DFT results

| Crystal | System | Method | Remark | log₁₀ of the first-order rate constant for crossing the barrier from an intermediate, in s⁻¹, at 400 °C | log₁₀ of the first-order rate constant for crossing the barrier from an intermediate, in s⁻¹, at 600 °C | log₁₀ of the first-order rate constant for crossing the barrier from an intermediate, in s⁻¹, at 800 °C | log₁₀ of the first-order rate constant for crossing the barrier from an intermediate, in s⁻¹, at 1000 °C |
|---|---|---|---|---|---|---|---|
| otherwise clean Si(001)-2×1, strained by +3.0% in its plane | reaction SiH2Cl* → SiH2* + Cl* (decomposition of an adsorbed fragment; the group's Cl moves to a surface Si atom that is three or more bonds from its site, and its Si atom bonds to a surface Si atom that is two bonds from its site) at the two atoms of one dimer (Si-SiH2Cl and Si-Cl), 2.51 nm² cell | transition-state theory on rev-vdW-DF2//r2SCAN+rVV10 | r2SCAN+rVV10 missed its lab check on barriers; a bare dimer is flat rather than buckled in some state; on this stretched face a flat dimer may be lower; the path was followed in a higher electronic state | 6.6 | 7.8 | 8.6 | 9.1 |